First-principles data

At the hybrid DFT (HSE06) level, monoclinic Hf₄O (C2/c) shows a density of states within about 0.4 eV of the Fermi level of 0.402 states/eV per atom. At the r²SCAN+rVV10 level, Li2ScMnS4 (P2/m) shows a density of states within about 0.4 eV of the Fermi level of 0.201 states/eV per atom, a spin polarisation near the Fermi level of 99.56 % and a largest spin moment on one atom of 3.919 μB. According to DFT-PBEsol, tetragonal MgRh₂NiN (P4/mmm) has a density of states within about 0.4 eV of the Fermi level of 0.730 states/eV per atom. At the DFT (r2SCAN) level, the point defect Pt_{Y}× (site 2 of 2) in tetragonal Y₃TaPt₁₂ (P4/mmm) (32-atom cell) shows a density of states within about 0.4 eV of the Fermi level of 0.604 states/eV per atom. At the r²SCAN+SOC level, cubic Ti₃In (Pm-3n) shows a density of states within about 0.4 eV of the Fermi level of 1.341 states/eV per atom. According to DFT (r2SCAN), the point defect Ga_{Sn} in trigonal Ca₃Al₄Sn₂ (P31m) (1 in 6) has a density of states within about 0.4 eV of the Fermi level of 0.308 states/eV per atom. According to HSE03, Re substituting for Mn in V3CrMn (C2/c) (1 in 6) has a density of states within about 0.4 eV of the Fermi level of 0.602 states/eV per atom. According to vdW-DF2, the point defect Va_{Nb}× in rhombohedral Nb₂V₃Al (R-3m) (24-atom cell) has a density of states within about 0.4 eV of the Fermi level of 1.213 states/eV per atom. At the MS2 level, the point defect Pd_{Rh} in tetragonal CaMg₈Rh₄ (I4/mmm) (25% Pd) (remark: doubtful: the average over energy may be far from the value at the Fermi level itself, and can even change the other way) shows a density of states within about 0.4 eV of the Fermi level of 0.441 states/eV per atom. According to vdW-DF3-opt1, monoclinic ordered Sn₀.₅Ge₀.₂₅Si₀.₂₅ (Pm) has a density of states within about 0.4 eV of the Fermi level of 0.089 states/eV per atom. According to DFT (LDA), P substituting for V (site 2 of 3) in Ba5V5O14 (P-3m1) (1 in 5) has a density of states within about 0.4 eV of the Fermi level of 0.245 states/eV per atom, a spin polarisation near the Fermi level of 28.29 %, a net spin moment of the cell of 3.546 μB and a largest spin moment on one atom of 1.448 μB. At the hybrid DFT (HSE06) level, tetragonal RuRh₂Pd (P4/mmm) shows a density of states within about 0.4 eV of the Fermi level of 0.840 states/eV per atom. According to HISS, Ru substituting for Ir in BaIrNiSi2 (I-4m2) (1 in 5) has a density of states within about 0.4 eV of the Fermi level of 0.337 states/eV per atom. According to DFT-PBEsol, the point defect W_{Zr} (15-fold site) in monoclinic Zr₃Pd₂Zn₇ (C2/m) (1 in 9) has a density of states within about 0.4 eV of the Fermi level of 0.754 states/eV per atom. At the DFT (r2SCAN) level, trigonal AuSnBi (P3m1) shows a density of states within about 0.4 eV of the Fermi level of 0.499 states/eV per atom. According to rVV10, triclinic ordered PtSe₁.₈Te₀.₂ (P1) has a density of states within about 0.4 eV of the Fermi level of 0.322 states/eV per atom.